Simulation summary

When KRbMg2Bi2 in P4mm is calculated with r2SCANh, the calculated electronic band gap is 1.25 eV.
We ran hybrid DFT (HSE06) on Pt3Cu2 in P-3m1 and found that its calculated electronic band gap is 0.00 eV.
When MgCdPb2P4 in I-4 is calculated with HSEsol+SOC, the calculated electronic band gap is 0.52 eV.
When HgZn4Se2Te3 in R3m is calculated with TM (remark: doubtful: the gap is so narrow that the bands may be crossed or inverted), the calculated electronic band gap is 0.02 eV.